When the reaction Si2H6(g) → SiH3* + SiH3* (dissociative adsorption; SiH3 goes to the Si atom and SiH3 to the Sn atom) at the two atoms of one dimer (bare Si and bare Sn) on otherwise H-covered Si(001)-2×1 (2.36 nm² cell) is calculated with RPBE//r²SCAN+rVV10 (remark: r2SCAN+rVV10 missed its lab check on barriers; one fragment hasn't reached its own site), the activation energy from the adsorbed state is 0.61 eV, the relative energy of the transition state (zero = separated reactants) is 0.77 eV and the overall activation energy, largest rise from any state to a later one is 0.77 eV.
We ran r²SCAN+rVV10 on the reaction SnH4(g) → SnH3* + H* (dissociative adsorption) at the two atoms of one dimer (bare Si and bare Si) on otherwise H-covered Si(001)-2×1 (2.36 nm² cell) (remark: this method missed its lab check on barriers; a lower path may exist) and found that its activation energy from the adsorbed state is 0.00 eV, its relative energy of the transition state (zero = separated reactants) is -0.55 eV and its reverse activation energy is 2.16 eV.
We ran rev-vdW-DF2//r²SCAN+rVV10 on the reaction SiCl4(g) → SiCl3* + Cl* (dissociative adsorption) at two bonded surface atoms (bare Ge and bare Ge) on otherwise H-covered Ge(110) (1.36 nm² cell) (remark: r2SCAN+rVV10 missed its lab check on barriers) and found that its activation energy from the adsorbed state is 0.64 eV, its relative energy of the transition state (zero = separated reactants) is 0.31 eV, its reverse activation energy is 1.50 eV and its overall activation energy, largest rise from any state to a later one is 0.64 eV.
When the reaction EtOH → OEt* + H* (by O-H scission; EtOH = ethanol) on Ru (0001), bare (1.01 nm² supercell) is calculated with rev-vdW-DF2//r²SCAN+rVV10 (remark: r2SCAN+rVV10 missed its lab check on barriers), the activation barrier from the adsorbed state is 0.72 eV and the ΔE$_{TS}$ (vs. separated reactants) is -0.09 eV.
When the etch step CH3F(g) → CH3 (on 1 N) + F (on 1 Si) (CH3F breaking its C-F bond) on β-Si$_{3}$N$_{4}$(0001) (clean surface) (1.50 nm² surface cell) is calculated with rev-vdW-DF2//r²SCAN+rVV10 (remark: not checked against measurements; a lower path may exist; the surface is metastable, as it has a lower form), the activation energy from the adsorbed state is 0.61 eV, the transition state energy E$_{TS}$ referenced to the free reactants is -0.40 eV and the reverse activation energy is 3.79 eV.
We ran RPBE//r²SCAN+rVV10 on the reaction O-SiH(NMe2)2* + H2O2 → O-Si(NMe2)2(OH)* + H2O (oxidant's insertion; following O-H* + SiH(NMe2)3 → O-SiH(NMe2)2* + HNMe2; the grafted Si is bonded to one O of the surface) on hydroxylated α-cristobalite SiO$_{2}$(101) with 4.9 single silanols per nm² (1.63 nm² surface cell) (remark: not checked against measurements) and found that its activation energy from the adsorbed state is 0.67 eV, its relative energy of the transition state (zero = separated reactants) is 0.50 eV and its reverse activation barrier measured from the adsorbed final state is 5.11 eV.
When the reaction Ga(C2H5)3(g) → Ga(C2H5)2* + C2H5* (dissociative adsorption; Ga(C2H5)2 goes to the P atom and C2H5 to the In atom) at two top atoms that surface each other across a trough (bare In and bare P) on clean InP(110) (1.47 nm² cell) is calculated with rev-vdW-DF2//r²SCAN+rVV10 (remark: r2SCAN+rVV10 missed its lab check on barriers), the activation energy from the adsorbed state is 0.18 eV, the relative energy of the transition state (zero = separated reactants) is -1.12 eV and the reverse activation energy is 0.06 eV.
We ran RPBE//r²SCAN+rVV10 on the reaction WCl5 → WCl4* + Cl* (dissociative adsorption) on bare Ir(111) facet (1.02 nm² surface cell) (remark: r2SCAN+rVV10 missed its lab check on barriers) and found that its activation energy from the adsorbed state is 0.24 eV, its relative energy of the transition state (zero = separated reactants) is -0.70 eV and its reverse activation energy is 0.33 eV.
When the reaction O-GaMe2* + H2O → O-GaMe(OH)* + CH4 (co-reactant's ligand exchange; following O-H* + GaMe3 → O-GaMe2* + CH4; the grafted Ga is bonded to one O and one OH of the surface) on hydroxylated bixbyite In$_{2}$O$_{3}$(111) with 3.4×10¹⁴ cm⁻² bridging OH groups (1.78 nm² surface cell) is calculated with HSE06-D3(BJ)//r²SCAN+rVV10 (remark: r2SCAN+rVV10 missed its lab check on barriers; the barrier may be largely the molecule's release from another site), the activation energy from the adsorbed state is 1.38 eV, the relative energy of the transition state (zero = separated reactants) is 0.35 eV, the backward barrier from an intermediate is 1.06 eV and the effective energy barrier including the desorption step (largest climb from any state to any later state) is 1.40 eV.
When the etch step *NbO + *Cl → NbOCl(g) (the Nb is an adatom, and takes Cl from the terrace) on Nb(110) with 0.8 Cl per nm² on its terrace (1.23 nm² cell) is calculated with r²SCAN+rVV10 (remark: not checked against measurements; the saddle may be that of another motion), the activation barrier is 0.47 eV and the backward barrier from an intermediate is 0.26 eV.
We ran rev-vdW-DF2//r²SCAN+rVV10 on the reaction Ru(EtCp)(dmpd) → Ru(dmpd)* + EtCp* (Ru(EtCp)(dmpd) = (2,4-dimethylpentadienyl)(ethylcyclopentadienyl)ruthenium) on Mo (110), bare (1.12 nm² supercell) (remark: r2SCAN+rVV10 missed its lab check on barriers; a higher saddle may lie on the way; crowded by its periodic images; the adsorbed molecule has a nearly broken bond) and found that its activation barrier from the adsorbed state is 1.84 eV.
We ran r²SCAN+rVV10 on the reaction C6H12BO3* + H* → C6H13BO3 at a full inhibitor layer of pinacolborane (bound by HBpin + H* → BC6H12O2* + H2; 3.3 per nm²) on amorphous HfO$_{2}$ film surface with an areal OH density of 6.7/nm² (1.19 nm² supercell) (remark: this method missed its lab check on layers' densities and losses; one patch of a glass that a learned potential made) and found that its activation energy is 1.15 eV, its ΔE$_{rxn}$ to the adsorbed products is 0.70 eV, its ΔE$_{rxn}$ (separated products) is 2.22 eV and its energy cost of desorbing the volatile by-product is 1.52 eV.
We ran RPBE//r²SCAN+rVV10 on the reaction GeCl2(g) + H* → GeHCl2* (insertion in a surface bond) at a surface Ge atom next to Si on (001)-oriented silicon with a chemisorbed hydrogen adlayer (2×1 reconstruction) (2.36 nm² supercell) (remark: not checked against measurements) and found that its activation energy from the adsorbed state is 1.06 eV, its transition state energy E$_{TS}$ referenced to the non-interacting reactants is 1.32 eV, its reverse activation energy is 1.65 eV and its overall activation energy (maximum energy increase from any state to any later state) is 1.32 eV.
When the reaction Ru(tmm)(CO)3 → RuC7H6O3* (in which the surface's Si-N bond parts; Ru(tmm)(CO)3 = tricarbonyl(trimethylenemethane)ruthenium) on NH$_{2}$/OH/NH-terminated amorphous Si$_{2}$N$_{2}$O (1.7, 3.4 and 3.4 groups/nm², respectively) (1.18 nm² supercell) is calculated with optB88-vdW//r²SCAN+rVV10 (remark: r2SCAN+rVV10 missed its lab check on barriers; its edge-sharing tetrahedra may be unusually reactive; one patch of a glass that a learned potential made; the slab has a lower form), the activation barrier from the adsorbed state is 2.15 eV and the ΔE$_{TS}$ (vs. separated reactants) is 1.29 eV.
When the reaction OH* + aniline → NHPh* + H2O (surface group's replacement) on hydroxylated monoclinic-phase ZrO$_{2}$ (-111), bridging OH site density 4.5 per nm² (1.33 nm² surface cell) is calculated with ωB97M-V//r²SCAN+rVV10 (remark: not checked against measurements; the barrier may be largely the molecule's release from another site; the product isn't quite the equation's), the activation energy from the adsorbed state is 0.37 eV, the relative energy of the transition state (zero = separated reactants) is -1.17 eV, the reverse activation barrier measured from the adsorbed final state is 0.08 eV and the effective energy barrier including the desorption step (largest climb from any state to any later state) is 1.51 eV.
When the reaction SiHCl3(g) → SiHCl2* + Cl* (dissociative adsorption; SiHCl2 goes to the Ge atom and Cl to the Si atom) at the two atoms of one dimer (bare Si and bare Ge) on strained Si$_{0.75}$Ge$_{0.25}$(001)-(2×1):H, lattice-matched in plane to Si (−1.0%), with the reaction site excluded from the H coverage (2.36 nm² surface cell) is calculated with r²SCAN+rVV10 (remark: this method missed its lab check on barriers; one random arrangement of the alloy), the activation energy from the adsorbed state is 0.24 eV, the relative energy of the transition state (zero = separated reactants) is -0.14 eV, the reverse activation energy is 2.02 eV and the overall activation energy, largest rise from any state to a later one is 0.24 eV.
When the reaction BH3(g) → BH2* + H* (dissociative adsorption) at the two atoms of one dimer (bare Si and bare Si) on clean Si$_{0.25}$Ge$_{0.75}$(001)-(2×1), coherently strained to the Si lattice constant (−3.0%) (2.36 nm² surface cell) is calculated with rev-vdW-DF2//r²SCAN+rVV10 (remark: r2SCAN+rVV10 missed its lab check on barriers; one random arrangement of the alloy), the activation energy from the adsorbed state is 0.08 eV, the relative energy of the transition state (zero = separated reactants) is -1.75 eV and the reverse activation energy is 0.04 eV.
We ran HSE06-D3(BJ)//r²SCAN+rVV10 on the reaction O-H* + MoCl5 → O-MoCl4* + HCl (first ligand exchange) on hydroxylated α-Al2O3(0001), with 15.3 bridging OH per nm² (1.37 nm² cell) (remark: r2SCAN+rVV10 missed its lab check on barriers) and found that its activation barrier from an intermediate is 0.53 eV, its relative energy of the transition state (zero = separated reactants) is -1.42 eV, its backward barrier from an intermediate is 0.83 eV and its effective energy barrier including the desorption step (largest climb from any state to any later state) is 0.67 eV.
We ran optB88-vdW//r²SCAN+rVV10 on the reaction SiMe2Cl2 → SiC2H6* + Cl* + Cl* (in which further bonds part too; SiMe2Cl2 = dichlorodimethylsilane) on bare W(110) (1.13 nm² cell) (remark: r2SCAN+rVV10 missed its lab check on barriers) and found that its activation barrier from the adsorbed state is 0.43 eV and its ΔE$_{TS}$ (vs. separated reactants) is -0.30 eV.
When the reaction AsH3(g) → AsH2* + H* (dissociative adsorption) at the two atoms of one dimer (bare As and bare As) on bare GaAs (001) slab with a c(4×4)β surface reconstruction (site: central dimer of a block, cell area: 1.28 nm²) is calculated with r²SCAN+rVV10 (remark: this method missed its lab check on barriers), the activation energy from the adsorbed state is 1.67 eV, the relative energy of the transition state (zero = separated reactants) is 1.40 eV and the overall activation energy, largest rise from any state to a later one is 1.67 eV.
We ran r²SCAN+rVV10 on the reaction Si-O + HF → Si-F + H-O of one molecule with one Si-O bond in vitreous Hf$_{2}$Si$_{2}$O$_{5}$N$_{2}$ (at one 1.59 Å bond picked as typical, with the attacked Si bonded to 2 O and 2 N, and the leaving O to 1 Si and 1 Hf at an angle of 171° to the bond) (remark: barely checked against measurements; a learned potential made the glass; other bonds change too; probably about 0.2 eV too low, to judge by coupled cluster on molecules; the search is unsure in glasses with a metal; includes the molecule's move from another atom, where it may react more easily; the attacked bond doesn't fully break) and found that its E$_{act}$ with respect to the molecule's most favorable state next to the bond is 1.43 eV.
When the reaction O-H* + HfCp2Me2 → O-Hf(C5H5)Me2* + CpH (HfCp2Me2 = bis(cyclopentadienyl)dimethylhafnium) on TiN(111) with a full monolayer of O at the next-layer N lattice sites and 1/3 ML H bonded to O (0.93 nm² supercell) is calculated with r²SCAN+rVV10 (remark: this method missed its lab check on barriers; a lower path may exist; a structure isn't fully relaxed; crowded by its periodic images; the path was followed in a higher electronic state; the saddle may be that of another motion), the activation barrier from the adsorbed state is 1.80 eV and the ΔE$_{TS}$ (vs. separated reactants) is 0.78 eV.
When the reaction SiH2Cl2(g) → SiH2Cl* + Cl* (dissociative adsorption; SiH2Cl goes to the As atom and Cl to the Si atom) at the two atoms of one dimer (bare Si and bare As) on H-terminated Si(001)-(2×1) except at the reaction site (2.36 nm² surface cell) is calculated with rev-vdW-DF2//r²SCAN+rVV10 (remark: r2SCAN+rVV10 missed its lab check on barriers; a barrierless path may exist; a lower path may exist), the activation energy from the adsorbed state is 0.63 eV, the relative energy of the transition state (zero = separated reactants) is 0.32 eV, the reverse activation energy is 0.69 eV and the overall activation energy, largest rise from any state to a later one is 0.63 eV.
When the reaction C5H13O2Si* + H* → C3H8 + C2H6O2Si* at a full inhibitor layer of trimethoxy(propyl)silane (bound by Si(nPr)(OMe)3 + H* → SiC5H13O2* + CH4O; 2.0 per nm²) on amorphous TiO2 with 4.1 OH per nm² (1.46 nm² cell) is calculated with ωB97M-V//r²SCAN+rVV10 (remark: r2SCAN+rVV10 missed its lab check on layers' densities and losses; a higher saddle may lie on the way; one patch of a glass that a learned potential made; other bonds change too), the activation energy is 2.23 eV.